Computed values

Formula, Symmetry, Theory, Result
CaGa2S2Te2, C2, LDA, frequency of the lowest Γ-point optical mode (negative values denote imaginary frequencies) 44.30 cm^-1
Cl4Cu2Mg, P-42m, GFN1-xTB (tight binding), V/N 23.1 Å³/atom